Formula & System & Theory & Remark & E$_{seg}$ relative to a substitutional site in bulk NiAl (negative if bound) [eV] \\
\hline
Si substituting for Ni at the Σ3 (112)[1-10] symmetric tilt grain boundary in CsCl-type NiAl & substituting on the most compressed Ni site, one solute atom per 0.80 nm² & r2SCAN & not checked against measurements & 0.13 \\